Calculated properties

Within r2SCAN+rVV10, wz-ZnO:Li,In with 8.33% Li and 8.33% In as percentages of all cation sites (σ = 0, Zn₄₀Li₄In₄O₄₈ SQS (one configuration), lowest path found for P reversal of 48 f.u., no constraint on the path) (remark: not checked against measurements) is found to have an energy barrier to polarisation reversal, ΔE_b of 52.9 meV per formula unit.
the dissociation step *W(C₂H₅)F₄ → *WF₄ + *C₂H₅ on the (110) facet of W was studied in r2SCAN+rVV10//rev-vdW-DF2 (remark: the same calculation in rev-vdW-DF2 missed its lab check), where its forward barrier E_a,fwd, referenced to the adsorbed reactant equals 0.21 eV.
An O atom (bonded to 3 In at 2.08 to 2.20 Å) in amorphous phase of In-Ga-Zn-O with 10:1:1 cation stoichiometry (melt-quench model no. 1, without defects) was studied in r2SCAN with semicore states (remark: such values missed their lab check; a learned potential made the glass; the sign means little, as η is near 1), where its C_Q(¹⁷O) equals 6.03 MHz.
wz-AlN:Mg,Ta with 25% Mg and 12.5% Ta as percentages of all cation sites ((0001) layer biaxially strained by +2%, one quasi-random Al₃₀Mg₁₂Ta₆N₄₈ structure, one polar domain) was studied in r2SCAN meta-GGA (remark: not checked against measurements), where its piezoelectric tensor element e33 equals 2.67 C/m², its piezoelectric tensor element e31 equals -0.43 C/m², its piezoelectric tensor element e15 equals -0.12 C/m² and its substrate-clamped piezoelectric coefficient (e31,f) equals -2.09 C/m².
Within unimolecular rate theory on PBE0-D3(BJ), gaseous Al(CH3)ClF (10 Pa in 100 Pa of N2) (remark: the same calculation in ωB97M-V missed its lab check on main-group rates) is found to have a lg(k_upper / s⁻¹) at 100 °C, one-step unimolecular decomposition, sum over channels of -29.9, a lg(k_upper / s⁻¹) at 200 °C, one-step unimolecular decomposition, sum over channels of -19.9, a lg(k_upper / s⁻¹) at 300 °C, one-step unimolecular decomposition, sum over channels of -13.6, a lg(k_upper / s⁻¹) at 400 °C, one-step unimolecular decomposition, sum over channels of -9.3 and a temperature for an upper-limit total one-step unimolecular decomposition rate of 0.01 s⁻¹ of 715 °C.
A nearest-neighbor Fᵢ–Cᵢ pair in 4H-SiC (4H polytype, charge -2, spin 1/2, about Cs symmetry, nucleus: C with 1 C at 1.45 Å and 3 Si at 1.80 to 1.93 Å, part of the defect and with the most spin, mean of 2 alike) was studied in DD-PBE0 on HSE06 geometries, where its A_iso(¹³C) equals 22.9 MHz, its dipolar part of the ¹³C hyperfine interaction, (A∥ − A_iso)/2 equals 28.0 MHz and its ∫(ρ↑ − ρ↓) dV over the atom's Voronoi cell equals 0.278 electrons.
Zn-Mo codoped zincblende AlN with 12.5% and 4.17% of the cations replaced, respectively (fully relaxed, single Al₄₀Zn₆Mo₂N₄₈ SQS) was studied in r2SCAN+rVV10, where its mean Bader net atomic charge on aluminum equals 2.49 e, its mean Bader net atomic charge on zinc equals 1.07 e, its mean Bader net atomic charge on molybdenum equals 2.25 e and its mean Bader net atomic charge on nitrogen equals -2.30 e.
Zr_Ti at the 180° (100) domain wall in tetragonal BaTiO₃ (under SrTiO₃ epitaxial constraint on a and b, charge state 0, defect at (0.5, 0.5, 0.5) in paraelectric-cell coordinates, wall area per defect 65 Å²) was studied in r2SCAN+rVV10 (remark: not checked against measurements), where its domain-wall binding energy of the defect (positive = bound) equals 0.028 eV and its absolute energy difference between the two domains equals 0.000 eV.
the reaction acac* → CH3C(O)CHC(CH2)O* + H* on Al-terminated θ-CuAl2(001) (acac: acetylacetonate) was studied in rev-vdW-DF2 (remark: not checked against measurements; the surface itself rearranges), where its ΔE_r (each adsorbed species calculated separately) equals -0.05 eV.
the gas-phase reaction GeMe3(OMe) → GeMe3 + OMe was studied in ωB97M-V//PBE0-D3(BJ) (remark: not checked against measurements), where its bond-breaking enthalpy at 298 K equals 384.8 kJ/mol, its Gibbs energy change on reaction at 298 K and 1 bar equals 336 kJ/mol, its Gibbs energy change on reaction at 500 K and 1 bar equals 301 kJ/mol and its Gibbs energy change on reaction at 700 K and 1 bar equals 267 kJ/mol.
a 5-layer stack of BN in Ab Bc Ca Bc Ca stacking (site letters run upward through the stack, cations lowercase and anions uppercase) was studied in r2SCAN+rVV10 (remark: not checked against measurements), where its valence-band maximum (VBM) at K vs. vacuum above the slab equals -5.854 eV, its layer-resolved VBM weight (layer 1, numbered bottom to top) equals 100 %, its layer-resolved VBM weight (layer 2, numbered bottom to top) equals 0.00 %, its layer-resolved VBM weight (layer 3, numbered bottom to top) equals 0.00 %, its layer-resolved VBM weight (layer 4, numbered bottom to top) equals 0.00 % and its layer-resolved VBM weight (layer 5, numbered bottom to top) equals 0.00 %.
(GaF₃)2(g) → 2 GaF₃(g) was studied in B2GP-PLYP-D3(BJ)//ωB97X-D3(BJ) (remark: not checked against measurements), where its D_0 equals 1.81 eV.